Mg substituting for Ru at the Σ3 (111)[1-10] symmetric tilt grain boundary in CsCl-type RuAl, 1.62 solute atoms/nm² | r2SCAN | minimum Mg-Al internuclear distance 2.69 Å | minimum Mg-Ru internuclear distance 2.85 Å | Q_Bader of solute Mg 1.59 e | additional expansion perpendicular to the boundary plane vs. the clean boundary 0.05 Å